DFT results

r2SCAN+rVV10 run on tetragonal Yb2Cs2AsP (#99) finished: interband contribution to ε2 at 3 eV = 3.9, interband contribution to ε2 at 5 eV = 6.6
r2SCAN meta-GGA run on tetragonal barium nickel platinum antimonide Ba2NiPt3Sb4 (#115), Sb-121 Moessbauer spectrometry finished: average Mössbauer isomer shift (IS) referenced to InSb = 0.45 mm/s
r2SCAN+rVV10 run on monoclinic silver lead chloride Ag2PbCl6 (#15) finished: number of electrons in occupied 4d states per Ag atom = 9.5, band center ε_4d − EF of occupied Ag states = -3.60 eV, number of electrons in occupied 6s states per Pb atom = 2.0, band center ε_6s − EF of occupied Pb states = -6.57 eV, number of electrons in occupied 6p states per Pb atom = 1.2, number of electrons in occupied 3p states per Cl atom = 5.4
r2SCAN meta-GGA run on cubic Ti6PtAu intermetallic (#200) finished: ΔHf = -0.54 eV atom⁻¹
r2SCAN meta-GGA run on triclinic zirconium platinum oxide Zr6PtO (#2) finished: average volume per atom = 19.4 Å³/atom
r2SCAN+rVV10 run on Ni2CrSe6 (C2/m) finished: average volume of nickel atoms by Bader partitioning = 10.2 Å³, average volume of chromium atoms by Bader partitioning = 10.2 Å³, average volume of selenium atoms by Bader partitioning = 24.7 Å³
r2SCAN meta-GGA run on cubic Mg4Pt7Ga6 intermetallic (#229) finished: main component Vzz of the EFG tensor at Mg = 2.49 ×10²¹ V/m², asymmetry parameter η of the Mg EFG tensor = 0.00, modulus of the magnesium nuclear quadrupole coupling e²Qq/h = 12.0 MHz, highest nuclear quadrupole resonance frequency of magnesium = 3.59 MHz, main component Vzz of the EFG tensor at Ga = -4.56 ×10²¹ V/m², asymmetry parameter η of the Ga EFG tensor = 0.00
r2SCAN meta-GGA run on cubic PtZnSn intermetallic (#216) (remark: metallic, and in good metals electrons carry most of the heat) finished: carrier thermal conductivity at 300 K according to the Wiedemann–Franz law = 89 W m⁻¹ K⁻¹, K/G = 4.80, longitudinal sound velocity = 3.82 km/s, shear-wave speed cs = 1.54 km/s, Debye sound velocity vD = 1.74 km/s, Debye temperature (ΘD) = 193 K, minimum phonon thermal conductivity = 0.53 W m⁻¹ K⁻¹